Calculated properties

amorphous InGaZnO<sub>4</sub>, O atom (of a hydroxyl; neighbours Zn at 1.99 Å (which has 4 O), Zn at 2.00 Å (4 O), In at 2.32 Å (4 O); H at 0.972 Å; 0.97 Å from the defect) at interstitial H (charge -1; as a hydroxyl; nearest metals Zn at 2.3 Å, Zn at 2.5 Å, Zn at 2.6 Å, In at 2.7 Å and Ga at 3.3 Å) by r²SCAN (remark: such values missed their lab check; a learned potential made the glass; it may ionize in a larger cell; metals trap two of the electrons, and in HSE06 such forms are almost never as stable as charge +1) => ¹⁷O C_Q -6.28 MHz, electric-field-gradient (EFG) asymmetry η 0.54
amorphous indium gallium zinc oxide with an atomic ratio of In:Ga:Zn = 1:2:1, O atom (bonded to 2 In and 1 Ga; 3.70 Å from the defect) at an O vacancy (charge +2; the missing O was bonded to 2 In and 1 Ga; nearest metals In at 2.4 Å, Ga at 2.6 Å, Ga at 2.8 Å, In at 3.0 Å and Ga at 3.2 Å) by HSE06 on r2SCAN geometries (remark: such values missed their lab check; a learned potential made the glass) => ¹⁷O C_Q 4.43 MHz
a-InZnO (In:Zn = 1:3), O atom (bonded to 1 In and 3 Zn at 1.94 to 2.40 Å), no defects, quench #2 by r²SCAN (remark: such values missed their lab check; a learned potential made the glass; the sign means little, as η is near 1) => ¹⁷O C_Q 1.26 MHz, electric-field-gradient (EFG) asymmetry η 0.99